{"formula": "ZrMoSe3Te", "sg": "P3m1", "case": "+4.5% shear strain between [1-100] and [0001]", "xc": "r2SCAN+rVV10", "remark": "without LO-TO splitting", "highest optical phonon frequency at Γ [cm^-1]": 298}